DFT results

DFT (PBE) run on ordered TaW₀.₅Mo₀.₅C₂ (space group Amm2), +3% biaxial strain in the (010) plane, other dimensions held finished: density of electronic states g(E) within roughly 0.2 eV on either side of the Fermi level = 0.629 states/eV per atom
DFT (PBEsol) run on YSb (yttrium antimonide) (space group Fm3̄m), on the lattice of YAs finished: density of electronic states g(E) within roughly 0.2 eV on either side of the Fermi level = 0.160 states/eV per atom, mean Fermi speed = 8.219 10⁵ m/s, Hill shear modulus = 49.78 GPa, Hill Young's modulus E_H = 132.3 GPa, elastic stiffness constant C11 = 330.0 GPa, elastic stiffness constant C12 = 28.67 GPa
DFT (PBEsol) run on ZrMoSe₄ (zirconium molybdenum selenide), atomically thin sheet, +2% uniaxial strain in its plane, at right angles to a shortest lattice vector finished: density of electronic states g(E) within roughly 0.2 eV on either side of the Fermi level = 0.551 states/eV per atom, strain-induced change in total energy = 2.503 meV atom⁻¹, σ_2D (uniaxial, tensile positive) = 1.259 N/m
DFT (r2SCAN) run on Cu₄As₂Se (space group P6̄m2) finished: density of electronic states g(E) within roughly 0.2 eV on either side of the Fermi level = 0.588 states/eV per atom
DFT (PBEsol) run on YTe (space group P-6m2) finished: density of electronic states g(E) within roughly 0.2 eV on either side of the Fermi level = 1.351 states/eV per atom, mean Fermi speed = 2.686 10⁵ m/s
WC run on ordered PdNiGe₀.₅Si₁.₅ (space group Pm) finished: density of electronic states g(E) within roughly 0.2 eV on either side of the Fermi level = 0.337 states/eV per atom
DFT (PBE) run on InLiMn₂O₄ (indium lithium manganese oxide) (space group Pmm2) finished: density of electronic states g(E) within roughly 0.2 eV on either side of the Fermi level = 0.116 states/eV per atom, degree of spin polarisation around E_F = 64.99 %, largest on-site spin moment = 4.468 μB
AM05 run on B2 ZnAu (space group Pm-3m) finished: density of electronic states g(E) within roughly 0.2 eV on either side of the Fermi level = 0.227 states/eV per atom
DFT (LDA) run on Sn2VSe6, sheet, +3% biaxial strain in its plane finished: density of electronic states g(E) within roughly 0.2 eV on either side of the Fermi level = 0.540 states/eV per atom, degree of spin polarisation around E_F = 52.99 %, largest on-site spin moment = 0.836 μB
AM05 run on ordered CuS₀.₅Se₀.₂₅Te₀.₂₅ (space group P3m1) finished: density of electronic states g(E) within roughly 0.2 eV on either side of the Fermi level = 0.702 states/eV per atom
DFT (r2SCAN) run on LuCuSn intermetallic (space group P6₃mc) finished: density of electronic states g(E) within roughly 0.2 eV on either side of the Fermi level = 0.129 states/eV per atom
r2SCAN+D3(BJ) run on PbSiGe₂ (space group P3m1), -2% biaxial strain in the (11-20) plane finished: density of electronic states g(E) within roughly 0.2 eV on either side of the Fermi level = 0.146 states/eV per atom